* Ta2Nb2CN3 in C2/m: AM05 theoretical band gap Eg 0.00 eV
* MgSn2O3, sheet, +4% uniaxial strain along a shortest lattice vector, other dimensions held: DFT-PBE valence band maximum below the vacuum level 4.84 eV
* La2MoFeGe2 in #115: SevenNet-0 (machine-learned potential) (remark: doubtful: it relaxed to a cell whose proportions differ from the given one's by over 8%) elastic modulus C44 16.69 GPa, ν_VRH 0.373, isotropic aggregate VP 3.424 km/s, transverse wave speed cT in a polycrystalline solid 1.540 km/s, θD from elastic constants 183.7 K
* TaWC2 in #123, under biaxial strain of +1.5% in the (001) plane: DFT-PBE DOS within ~0.2 eV of EF 0.409 states/eV per atom, average band velocity magnitude at EF 8.178 10⁵ m/s
* dihydrogen monoxide (H2O) in #102, ε_[001] = +1.2%, uniaxial: DFT (LDA) (remark: doubtful) orientationally averaged effective hole mass (harmonic average) 1.821 m_0
* ordered Sn0.375Si0.125Ge0.5 in #156, under biaxial strain of +0.5% in the (0001) plane: PET-MAD-S 1.6 (machine-learned potential) average volume per atom 27.4 Å3/atom
* rock-salt titanium(IV) carbide in #225, under biaxial strain of +1% in the (111) plane: PET-OMat-S (machine-learned potential) elastic strain energy 2.993 meV/atom, average in-plane stress (tensile positive) 4.646 GPa
* InGaAl2N4 in Pm: PBE+D4 E_form -0.89 eV/atom
* GeSc2Se2Te2 in #44, ε_[010] = -0.5%, uniaxial: PET-OMAD-S (machine-learned potential) average volume per atom 25.3 Å3/atom
* ordered WS0.5Se1.5 in #12: r2SCAN+D3(BJ) a-axis lattice constant 26.49 angstrom, length of lattice vector b 3.266 angstrom, c-axis lattice parameter 5.654 angstrom, density 8.837 g/cm³, ⟨dNN⟩ 2.467 angstrom, β angle of the conventional unit cell 101.9 °
* anhydrous lithium hydroxide (LiOH) in #160, ε_[0001] = -4.5%, uniaxial: HSE03 theoretical band gap Eg 6.50 eV
* ordered In0.5Al0.5N in #122: PW91 (remark: doubtful: it includes the strain energy of another functional's geometry) total energy with respect to the P-6m2 structure -364.7 meV/atom
* YSc2Ga2N5 in Imm2, on the lattice of YSc2In2N5: PBEsol0 theoretical band gap Eg 2.35 eV
* ordered Sn0.5Si0.5O2 in #65: DFT-PBEsol a-axis lattice constant 6.278 angstrom, length of lattice vector b 6.436 angstrom, c-axis lattice parameter 2.956 angstrom, density 5.861 g/cm³, ⟨dNN⟩ 1.844 angstrom, shortest O nearest-neighbour distance 1.770 angstrom
* Na2MgSe2 in Ibam, -1.2% uniaxial strain along [001]: DFT (LDA) elastic strain energy 0.381 meV/atom, uniaxial stress (tension positive) -0.429 GPa
* ordered In0.25Ga0.5Al0.25Sb in #160, ε_[0001] = +1.5%, uniaxial: SevenNet-0 (machine-learned potential) elastic strain energy 0.981 meV/atom, uniaxial stress (tension positive) 0.660 GPa